Calculated properties

Within RPBE//r2SCAN+rVV10, the reaction SiMe3(NMe2) → C5H14NSi* + H* (by C-H scission, on the surface's metal atoms; SiMe3(NMe2) = (dimethylamino)trimethylsilane) on bare TiN(100) (1.16 nm² cell) (remark: not checked against measurements) is found to have a ΔE, separated reactants → adsorbed products of 1.24 eV.

Within HISS, interstitial Ir in diamond cubic Si (Fd-3m) (net spin 0 μB at charge +1 and 1 μB at charge 0) (remark: the spin is unsure; such barriers missed their lab check, and real ones can be far lower) is found to have a classical hole trapping barrier from configuration-coordinate potential energy curves, defect charge 0 before capture of 0.44 eV and a Marcus barrier for valence-band hole capture by the 0 charge state of 0.22 eV.

Within r2SCAN+rVV10 on rescaled r2SCAN geometries, interstitial O diffusion in ditantalum nitride (P-31m) (remark: not checked against measurements) is found to have a migration energy E_m within the (001) plane excluding ZPE of 1.30 eV and a ZPE-corrected (001) in-plane migration barrier (ZPE from r2SCAN) of 1.28 eV.

Within B2GP-PLYP-D3(BJ)//ωB97X-D3(BJ), the gas-phase DEA channel AlBr3(thf) + e⁻ → AlBr3⁻ + THF (thf: tetrahydrofuran) (remark: not checked against measurements) is found to have an E_th (thermochemical, 0 K) of 0.11 eV.